Computed values

When Si3Ge (P-4m2) with In on 0.521% of the Si sites (1.9×10²⁰ cm⁻³) (ordered alloy, periodic array of neutral dopants, site beside 2 Si and 2 Ge, at the undoped r2SCAN lattice, site symmetry mm2, no spin-orbit coupling) is calculated with r²SCAN (remark: not checked against measurements; another form is close in energy, and other methods may prefer it; the Fermi level is uncertain), the Fermi level below the valence band edge is 0.093 eV and the Fermi level below the conduction band edge is 0.586 eV.
We ran TASK on r2SCAN geometries on Al-site-doped AlSb (F-43m) with 2.7×10²⁰ Cd atoms per cm³ (1.56% of that sublattice) (ordered doping with neutral centers, lattice parameters constrained to undoped r2SCAN+rVV10 values, excluding spin-orbit coupling) (remark: not checked against measurements) and found that its Fermi level below the valence band edge (undoped host with as many holes in rigid bands) is 0.115 eV and its density of states at the Fermi level (undoped host with as many holes in rigid bands) is 3.5e+21 per eV per cm³.
We ran HSE06 on r2SCAN geometries on Al-site-doped AlP (F-43m) with 7.6×10²⁰ Cd atoms per cm³ (3.12% of that sublattice) (periodic dopants in the neutral charge state, lattice vectors of the r2SCAN-relaxed undoped host, spin-orbit effects omitted) (remark: not checked against measurements) and found that its Fermi level below the valence band edge is 0.109 eV and its Fermi level below the conduction band edge is 2.268 eV.
When In-site-doped InP (F-43m) with 6.1×10²⁰ Ca atoms per cm³ (3.12% of that sublattice) (ordered doping with neutral centers, lattice parameters constrained to undoped r2SCAN+rVV10 values, excluding spin-orbit coupling) is calculated with r²SCAN (remark: not checked against measurements), the Fermi level below the valence band edge (undoped host with as many holes in rigid bands) is 0.175 eV and the density of states at the Fermi level (undoped host with as many holes in rigid bands) is 5.3e+21 per eV per cm³.
When InAlP2 (P-4m2) at a substitutional Zn doping level of 1.4×10²¹/cm³ (12.5% of In positions) (ordered alloy phase, periodic dopants in the neutral charge state, undoped r2SCAN lattice vectors, spin-orbit effects omitted) is calculated with r²SCAN (remark: not checked against measurements), the Fermi level below the valence band edge (undoped host with as many holes in rigid bands) is 0.297 eV and the density of states at the Fermi level (undoped host with as many holes in rigid bands) is 9.4e+21 per eV per cm³.
We ran TASK on r2SCAN geometries on c-Ge (Fd-3m) containing 1.4×10²¹ Cd atoms per cm³ on lattice sites (3.12 at.%) (periodically doped with neutral impurities, r2SCAN cell parameters from before doping, excluding SOC, CB edge read at the L point) (remark: not checked against measurements) and found that its Fermi level below the valence band edge (undoped host with as many holes in rigid bands) is 0.796 eV and its density of states at the Fermi level (undoped host with as many holes in rigid bands) is 6.4e+21 per eV per cm³.
We ran r2SCAN on r2SCAN+rVV10 geometries on 2H-MoSe2 (P63/mmc) with V on 4.17% of the Mo sites (6.7×10²⁰ cm⁻³) (bulk layered crystal, periodic array of neutral dopants, at the undoped r2SCAN+rVV10 lattice, no spin-orbit coupling) (remark: not checked against measurements; the sampled k-points may miss some valleys) and found that its Fermi level below the valence band edge is 0.240 eV and its Fermi level below the conduction band edge is 1.200 eV.
When Al-site-doped AlAs (F-43m) with 6.8×10²⁰ Mg atoms per cm³ (3.12% of that sublattice) (periodic dopants in the neutral charge state, lattice vectors of the r2SCAN-relaxed undoped host, spin-orbit effects omitted) is calculated with TASK on r2SCAN geometries (remark: not checked against measurements), the Fermi level below the valence band edge (undoped host with as many holes in rigid bands) is 0.145 eV and the density of states at the Fermi level (undoped host with as many holes in rigid bands) is 6.9e+21 per eV per cm³.